Calculated properties

- ordered In0.75Al0.25Sb (#10), shear strain of +1.2% between the [100] and [010] directions: OFR2 density of states N(E) averaged over approximately EF ± 0.2 eV 0.610 states/eV per atom